Simulation summary

| crystal | symmetry | theory | result |
|---|---|---|---|
| Al$_4$GaInSe$_6$ | Cm | SevenNet-0+D3(BJ) (machine-learned potential) | bulk modulus K 21 GPa |
| C14 ReBe$_2$ | - | HSE06 | theoretical band-gap energy 0.00 eV |
| Cd4Zn4S5Te3 | P3m1 | r2SCAN | cell length a 4.168 angstrom; lattice constant c 27.41 angstrom |
| Pt$_2$Ge | P31m | PBEsol | density of states within about 0.4 eV of the Fermi energy 0.247 states/eV per atom |